Calculated properties

Within r²SCAN+rVV10, AgNbO₃ in its defect-pyrochlore form (stress-free, space group P1) (remark: not checked against measurements; functionals give different forms of the defect-pyrochlore cell; the defect-pyrochlore cell's phonons weren't tested) is found to have an avg. bond distance for Ag of 2.470 angstrom, an Ag-site ECoN of 4.1, an avg. bond distance for Nb of 1.934 angstrom and a Nb-site ECoN of 5.2.